Calculated properties

According to r2SCAN meta-GGA, oxygen-vacancy–nitrogen complex near the interface of an amorphous HfO₂ film on amorphous InGa₃Zn₂O₈ (0.2 Å deep in a-HfO₂, measured from interface 1) (remark: one site in one model; includes a wider rearrangement of the stack; a lower structure may be missing; not checked against measurements) has an energy required to remove the N atom to a free neutral atom at fixed defect charge +2 of 2.95 eV and an Eb(N) at EF = EC of a-InGa₃Zn₂O₈ (vs. free N atom, Eb > 0 means bound) of 3.27 eV.
According to HSE06 hybrid DFT, oxygen-vacancy–nitrogen complex near the interface of an amorphous Al₂O₃ film on amorphous InGaZnO₄ (0.7 Å deep in a-InGaZnO₄, measured from interface 2) (remark: one site in one model; a lower structure may be missing; not checked against measurements) has a binding energy with respect to atomic N (positive = exothermic binding) at EF = EV + Eg/2 of amorphous InGaZnO₄ of 2.28 eV and an Eb(N) at EF = EC of a-InGaZnO₄ (vs. free N atom, Eb > 0 means bound) of 4.43 eV.
At the r2SCAN meta-GGA level, oxygen-vacancy–nitrogen complex near the interface of an amorphous SiO₂ film on amorphous InGaZnO₄ (3.3 Å deep in a-InGaZnO₄, measured from interface 1) (remark: one site in one model; includes a wider rearrangement of the stack; its depth differs with its charge; not checked against measurements) shows an energy required to remove the N atom to a free neutral atom at fixed defect charge +1 of 3.90 eV.